First-principles data

ZnInPSe (space group R3m) (temperature: 300) was studied in Boltzmann equation in PET-MAD, on a structure that the potential relaxed and DFT didn't, where its share of the lattice thermal conductivity that is tunnelling between modes at 300 K by the Boltzmann equation in a learned potential equals 0.46 %, its share of the heat-carrying phonons' scattering that is by four-phonon collisions at 300 K by the Boltzmann equation in a learned potential equals 18.0 %, its free path beyond which half of the heat is carried at 300 K by the Boltzmann equation in a learned potential equals 117.4 nm, its lattice thermal conductivity along a at 300 K by the Boltzmann equation in a learned potential equals 15.87 W/(m K), its lattice thermal conductivity along b at 300 K by the Boltzmann equation in a learned potential equals 15.87 W/(m K) and its lattice thermal conductivity along c at 300 K by the Boltzmann equation in a learned potential equals 13.85 W/(m K).

Within r2SCAN, tetragonal HfLuPt2Sn2 (102) (space group I-42d, #122) is found to have a surface energy of 1.6 J/m².